Computed values

PET-OMAD-S (machine-learned potential) predicts that ScRh2Si(100) (I4/mmm) (t_film = 4.1 Å) has a surface energy of 1.40 J/m^2. r2SCAN predicts that Mo3ScCo8 (P1) (dopants close together) (remark: doubtful: the cells may be in different spin or electronic states, so their differences needn't come from the stated change) has an E_int of the pair (< 0 for attraction) of -1.954 eV. PET-MAD-S 1.6 (machine-learned potential) predicts that BaBePH (P3m1) (remark: without LO-TO splitting) has a highest-frequency Γ mode without LO–TO splitting of 1548 cm^-1. PET-OMat-S (machine-learned potential) predicts that Ga2BP3(010) (Cm) (t_film = 16.3 Å) has a surface energy of 0.73 J/m^2. PET-OMat-S (machine-learned potential) predicts that the (100) surface of AgInS2 (Pmn21) (6.2 Å film) has a surface energy of 0.27 J/m^2. r2SCAN+rVV10 predicts that the (100) surface of Ca2SnO4 (Pbam) (5.7 Å film) has a valence band maximum below the vacuum level of 5.50 eV. PBEsol gives InGa2P2Sb(010) (Imm2) (t_film = 6.2 Å) a vacuum work function of 4.68 eV. HSE06 predicts that the point defect Hf_Ti (3-fold site) in Ti3ZnC2 MAX phase (on 1 of 24 sublattice sites) has an energy of substitution of 0.29 eV. r2SCAN predicts that Mg3Ni5O8 (R-3m) (remark: not the ground state) has a largest local magnetic moment (spin contribution) of 1.700 μ_B. optB88-vdW gives the point defect Al_Y^× (next to 5 Al, 6 Y and 4 Zn) in Y3Zn2Al3 (Cmcm) (supercell of 48 atoms) a mean density of states in a window of roughly ±0.4 eV centred on EF of 0.640 states/eV per atom. HSE06 gives a neutral As vacancy (site 1 of 2) in In4As3Sb (I-42m) (32-atom cell) a calculated widest band gap in the vicinity of the Fermi level of 0.371 eV and a calculated highest occupied to lowest unoccupied eigenvalue gap of 0.000 eV. r2SCAN gives Ba8IrO2 (P-1) a length of lattice vector a of 7.308 Å, a b-axis length of 8.903 Å and a c of 8.903 Å. r2SCAN+D3(BJ) predicts that the point defect Nb_Ga in 2H β-gallium monoselenide (on 1 of 16 sublattice sites) has a length of lattice vector a of 3.775 Å, a c of 16.05 Å, a doped-site bond distance d_avg, averaged over the 4 nearest neighbours of 2.531 Å and a change in average atomic volume of 1.132 %. HSE06 predicts that the point defect Pb_In in In2MnZr2S6 (C2/m) (on 1 of 6 sublattice sites) (remark: not the ground state) has a calculated widest band gap in the vicinity of the Fermi level of 0.916 eV, a calculated highest occupied to lowest unoccupied eigenvalue gap of 0.000 eV, a total magnetic moment per cell of 14 μ_B and a largest local magnetic moment (spin contribution) of 4.520 μ_B. r2SCAN0 gives Zn3S2Te (R3m) a calculated widest band gap in the vicinity of the Fermi level of 2.286 eV and a calculated highest occupied to lowest unoccupied eigenvalue gap of 2.286 eV. r2SCAN gives NiAgCu2(100) (I4/mmm) (t_film = 5.6 Å) a ⟨dNN⟩ of 2.546 Å, a film thickness (nucleus to nucleus) of 3.975 Å and a shortest interatomic distance of 2.502 Å.